Calculated properties

[ωB97M-V/SMD//B3LYP-D4] splitting of the Si–Br bond in Si(SiH3)3–Br (a cluster mimicking Si after halogen-based etching) on reaction with HF under aqueous conditions, 4 extra explicit H2O, [etchant] = 1 M, associative pathway (remark: this method missed its lab check; no saddle was found, so a constrained structure stands in for it; in ωB97M-V/SMD it lies below a neighboring minimum, so is no barrier from that side): Gibbs energy of the first transition state relative to the separated reactants (Si-F forms and H transfer, 25 °C) = 29.5 kJ/mol
[r2SCAN-D4/SMD//B3LYP-D4] cleavage of the Ga–N bond by HBr in water for the GaCl2(H2O)-NH2 cluster model of GaN, 3 additional explicit water molecules, 1 M preassociated etchant, incoming ligand binds to the metal first (remark: this method missed its lab check; includes the metal's uptake of water; the metal may hold too few waters): Gibbs energy of the first transition state relative to the separated reactants (Ga-Br forms, 25 °C) = 16.6 kJ/mol
[PBE0-D3(BJ)/SMD//B3LYP-D4] Si–Si bond breaking by F⁻ attack on SiF3-SiH2F in water (cluster model for Si), 3 extra explicit H2O, [etchant] = 1 M, associative pathway (remark: this method missed its lab check; no saddle was found, so a constrained structure stands in for it): Gibbs energy of the first transition state relative to the separated reactants (Si-F forms, 25 °C) = 36.8 kJ/mol, Gibbs energy of the third transition state relative to the separated reactants (Si-Si breaks, 25 °C) = 49.9 kJ/mol
[LC-ωPBE-D3(BJ)/SMD//B3LYP-D4] acid hydrolysis of the Si-O bond of Si(CH2OH)(OH)2-OSiH3 by H3O⁺ in water (cluster model of a low-k film or silane monolayer), 3 extra explicit H2O, [etchant] = 1 M, associative pathway (remark: this method missed its lab check; in ωB97M-V/SMD it lies below a neighboring minimum, so is no barrier from that side; probably too high, as the hydronium must stay beside the bond): Gibbs energy of the first transition state relative to the separated reactants (Si-O forms and 2 H transfers, 25 °C) = 78.0 kJ/mol, Gibbs energy of the second transition state relative to the separated reactants (Si-O breaks and H transfer, 25 °C) = 76.5 kJ/mol
[ωB97M-V/SMD//B3LYP-D4] cleavage of the Si–O bond by aqueous HF2⁻ in the SiF3-OSi(OH)3 cluster model of SiO2, 2 extra explicit H2O, [etchant] = 1 M, associative pathway (remark: this method missed its lab check; the vibrations don't confirm a saddle): Gibbs energy of the first transition state relative to the separated reactants (Si-F forms, 25 °C) = 8.6 kJ/mol
[ωB97M-V/C-PCM//B3LYP-D4] cleavage of the Si–O bond by H3PO4 in water for the Si(OH)3-OSiH3 cluster model of SiO2, 2 extra explicit H2O, [etchant] = 1 M, associative pathway (remark: this method missed its lab check; a structure keeps a stray imaginary mode): Gibbs energy of the first transition state relative to the separated reactants (Si-O forms, 25 °C) = 33.6 kJ/mol, Gibbs energy of the second intermediate relative to the separated reactants (adduct, 25 °C) = 57.2 kJ/mol
[ωB97M-V/SMD//B3LYP-D4] the aqueous cleavage of the Si-O bond of Si(OH)3-OC(O)CH3 (a cluster model of deposited SiO2) by water (helped by H3PO4), 3 further explicit waters, etchant at 1 mol/L, associative path (remark: this method missed its lab check; no saddle was found, so a constrained structure stands in for it; in ωB97M-V/SMD it lies below a neighboring minimum, so is no barrier from that side): Gibbs energy of the first transition state relative to the separated reactants (Si-O forms, 25 °C) = 39.6 kJ/mol
[PBE0-D3(BJ)/SMD//B3LYP-D4] oxidation of the Si–Si bond in the silicon cluster model SiH(SiH3)2-SiH3 by HO2⁻ in aqueous solution, +1 explicit H2O, [etchant] = 1 M, multi-step oxidation mechanism (remark: this method missed its lab check; in ωB97M-V/SMD it lies below a neighboring minimum, so is no barrier from that side; with so few waters the separated reactants lie too high, so the etchant seems too reactive): Gibbs energy of the first transition state relative to the separated reactants (Si-O forms, 25 °C) = 31.7 kJ/mol
[LC-ωPBE-D3(BJ)/SMD//B3LYP-D4] Si–H bond scission by HF(aq) in the Si(SiH3)3–H cluster model of Si, 2 extra explicit H2O, [etchant] = 1 M, associative pathway (remark: this method missed its lab check; in ωB97M-V/SMD it lies below a neighboring minimum, so is no barrier from that side): Gibbs energy of the first transition state relative to the separated reactants (Si-F forms and 2 H transfers, 25 °C) = 123.0 kJ/mol
[r2SCAN-D4/SMD//B3LYP-D4] H3PO4-assisted hydrolysis of the Si–N bond in the SiCN cluster model Si(NH2)3-NHSi(CH3)3 in aqueous solution, 3 extra explicit H2O, [etchant] = 1 M, associative pathway (remark: this method missed its lab check): Gibbs energy of the first transition state relative to the separated reactants (Si-O forms, 25 °C) = -3.9 kJ/mol, Gibbs energy of the second transition state relative to the separated reactants (2 H transfers, 25 °C) = -22.1 kJ/mol, Gibbs energy of the second intermediate relative to the separated reactants (adduct, 25 °C) = -64.4 kJ/mol
[r2SCAN-D4/SMD//B3LYP-D4] aqueous-phase Si–O bond cleavage by H2O in a Si(CH3)(OH)2-OSiH3 cluster model of low-k organosilicate glass, 6 additional explicit water molecules, pure water, associative mechanism (remark: this method missed its lab check; in ωB97M-V/SMD it lies below a neighboring minimum, so is no barrier from that side): Gibbs energy of the first transition state relative to the separated reactants (Si-O forms and 2 H transfers, 25 °C) = 74.9 kJ/mol
[PBE0-D3(BJ)/SMD//B3LYP-D4] hydrolysis of the Si–N bond in the silicon nitride cluster model Si(NH2)2(OH)-NHSiH3 by water in aqueous solution, 6 additional explicit water molecules, pure water, associative mechanism (remark: this method missed its lab check; in ωB97M-V/SMD it lies below a neighboring minimum, so is no barrier from that side): Gibbs energy of the first transition state relative to the separated reactants (Si-O forms, 25 °C) = 43.9 kJ/mol, Gibbs energy of the second transition state relative to the separated reactants (H transfer, 25 °C) = 35.2 kJ/mol, Gibbs energy of the third transition state relative to the separated reactants (2 H transfers, 25 °C) = 29.0 kJ/mol, Gibbs energy of the fifth transition state relative to the separated reactants (H transfer, 25 °C) = 11.6 kJ/mol, Gibbs energy of the sixth transition state relative to the separated reactants (Si-N breaks, 25 °C) = 3.5 kJ/mol
[ωB97M-V/C-PCM//B3LYP-D4] cleavage of the Si–Ge bond by aqueous HF2⁻ in the SiF3-Ge(SiH3)3 cluster model of SiGe, 3 extra explicit H2O, [etchant] = 1 M, associative pathway (remark: this method missed its lab check; the vibrations don't confirm a saddle): Gibbs energy of the first transition state relative to the separated reactants (Si-F forms, 25 °C) = 27.6 kJ/mol
[LC-ωPBE-D3(BJ)/SMD//B3LYP-D4] Si-Cl scission by HF2⁻ (aq., Si(SiH3)3-Cl cluster for post-halogen-etch Si), 2 extra explicit H2O, [etchant] = 1 M, associative pathway (remark: this method missed its lab check; in ωB97M-V/SMD it lies below a neighboring minimum, so is no barrier from that side): Gibbs energy of the first transition state relative to the separated reactants (Si-F forms, 25 °C) = 24.2 kJ/mol
[ωB97M-V/C-PCM//B3LYP-D4] wet etching of the Si-N bond in SiF2-NH of the ring cluster SiF2NH(SiH2NH) (silicon nitride model) by HF and H3O⁺, explicit solvation by 3 extra waters, 1 molar etchant in preassociated form, associative channel (remark: this method missed its lab check; in ωB97M-V/SMD it lies below a neighboring minimum, so is no barrier from that side): Gibbs energy of the first transition state relative to the separated reactants (Si-F forms and H transfer, 25 °C) = 23.9 kJ/mol
[PBE0-D3(BJ)/SMD//B3LYP-D4] the aqueous oxidation of the Ge-Si bond of GeH2-Si on an edge of a ten-atom cage cut from silicon and capped with H, as on a (100) face, with Si elsewhere (a cluster model of SiGe) by H2O2, 3 further explicit waters, etchant at 1 mol/L, multistep oxidation (remark: this method missed its lab check; in ωB97M-V/SMD it lies below a neighboring minimum, so is no barrier from that side): Gibbs energy of the first transition state relative to the separated reactants (Si-O forms and 2 H transfers, 25 °C) = 91.1 kJ/mol
[ωB97M-V/C-PCM//B3LYP-D4] reaction in water in which HF and H3O⁺ jointly split the Ge–N bond of a GeF3-NHGe(OH)3 cluster mimicking an oxidized germanium nitride surface, explicit solvation by 3 extra waters, 1 molar etchant in preassociated form, associative channel (remark: this method missed its lab check; in ωB97M-V/SMD it lies below a neighboring minimum, so is no barrier from that side): Gibbs energy of the first transition state relative to the separated reactants (Ge-O forms, 25 °C) = 33.6 kJ/mol
[PBE0-D3(BJ)/SMD//B3LYP-D4] wet-etch step in which aqueous H3O⁺ breaks the Si-Cl bond of Si(SiH3)3-Cl (a model cluster for silicon previously etched with a halogen) by acid hydrolysis, 2 extra explicit H2O, [etchant] = 1 M, associative pathway (remark: this method missed its lab check; no saddle was found, so a constrained structure stands in for it; probably too high, as the hydronium must stay beside the bond): Gibbs energy of the first transition state relative to the separated reactants (Si-O forms, 25 °C) = 80.3 kJ/mol, Gibbs energy of the second transition state relative to the separated reactants (Si-Cl breaks and H transfer, 25 °C) = 84.2 kJ/mol
[PBE0-D3(BJ)/SMD//B3LYP-D4] aqueous cleavage of the Si-Si bond of SiF3-SiH2PH2 (a cluster model of phosphorus-doped silicon) by F⁻, 3 extra explicit H2O, [etchant] = 1 M, associative pathway (remark: this method missed its lab check; no saddle was found, so a constrained structure stands in for it): Gibbs energy of the first transition state relative to the separated reactants (Si-F forms, 25 °C) = 30.8 kJ/mol
[ωB97M-V/SMD//B3LYP-D4] NH3-assisted hydrolysis of the Si–H bond in SiF3-H in aqueous solution, 3 extra explicit H2O, [etchant] = 1 M, associative pathway (remark: this method missed its lab check; no saddle was found, so a constrained structure stands in for it; in ωB97M-V/SMD it lies below a neighboring minimum, so is no barrier from that side): Gibbs energy of the first transition state relative to the separated reactants (Si-O forms and 2 H transfers, 25 °C) = 31.9 kJ/mol
[LC-ωPBE-D3(BJ)/SMD//B3LYP-D4] aqueous oxidation of the Si-Ge bond of SiH2-Ge on an edge of a ten-atom cage cut from silicon and capped with H, as on a (100) face, with Si elsewhere (a cluster model of SiGe) by H2O2, 3 more waters included explicitly, 1 mol dm⁻³ etchant, oxidation proceeds stepwise (remark: this method missed its lab check; in ωB97M-V/SMD it lies below a neighboring minimum, so is no barrier from that side): Gibbs energy of the first transition state relative to the separated reactants (Si-O forms and 2 H transfers, 25 °C) = 102.9 kJ/mol
[LC-ωPBE-D3(BJ)/SMD//B3LYP-D4] the aqueous cleavage of the Ge-O bond of GeF3-OSi(OH)3 (a cluster model of a silicate of Ge) by HF2⁻, 3 further explicit waters, etchant at 1 mol/L, associative path (remark: this method missed its lab check; no saddle was found, so a constrained structure stands in for it): Gibbs energy of the first transition state relative to the separated reactants (Ge-F forms and H transfer, 25 °C) = 10.2 kJ/mol
[ωB97M-V/C-PCM//B3LYP-D4] aqueous cleavage of the Si-Si bond of SiF3-SiF3 (a cluster model of silicon) by F⁻, 3 extra explicit H2O, [etchant] = 1 M, associative pathway (remark: this method missed its lab check; no saddle was found, so a constrained structure stands in for it): Gibbs energy of the first transition state relative to the separated reactants (Si-O forms and H transfer, 25 °C) = 8.9 kJ/mol
[PBE0-D3(BJ)/SMD//B3LYP-D4] the aqueous cleavage of the Ge-O bond of Ge(OH)3-OSiH3 (a cluster model of SiGe's oxide) by water, 2 further explicit waters, in pure water, associative path (remark: this method missed its lab check; in ωB97M-V/SMD it lies below a neighboring minimum, so is no barrier from that side): Gibbs energy of the first transition state relative to the separated reactants (Ge-O forms, 25 °C) = 27.2 kJ/mol, Gibbs energy of the second transition state relative to the separated reactants (2 H transfers, 25 °C) = 52.9 kJ/mol, Gibbs energy of the fourth transition state relative to the separated reactants (Ge-O breaks, 25 °C) = 45.5 kJ/mol